## Ti5CN4 (space group No. 139), (110) facet, 4.2 Å slab
HSE results
remark: doubtful: it includes the strain energy of another functional's geometry
E_surf: 1.62 J m⁻²

## Rb2YScS4 (space group P-3m1), (11-20) surface, 5.9 Å film
PET-OMat-S (machine-learned potential) results
E_surf: 0.55 J m⁻²

## Rb3O4F (space group No. 139), (100) facet, 10.1 Å slab
HSE12s results
remark: doubtful: it includes the strain energy of another functional's geometry
E_surf: 0.04 J m⁻²

## Ga2GeTe (space group No. 122), (110) facet, 12.6 Å slab
PET-MAD-S 1.6 (machine-learned potential) results
E_surf: 0.62 J m⁻²

## Rh2Mo (space group No. 62), (001) facet, 12.3 Å slab
r2SCAN+SOC results
remark: doubtful: it includes the strain energy of another functional's geometry
E_surf: 2.97 J m⁻²

## Zn4PtY5 (space group No. 123), (101) facet, 13.8 Å slab
DFT-LDA results
remark: doubtful: it includes the strain energy of another functional's geometry
E_surf: 1.61 J m⁻²

## TaLaN2O (space group No. 11), (010) facet, 7.8 Å slab
r²SCAN results
E_surf: 1.04 J m⁻²

## Sc2O (space group No. 141), (100) facet, 10.9 Å slab
HSE results
remark: doubtful: it includes the strain energy of another functional's geometry
E_surf: 1.24 J m⁻²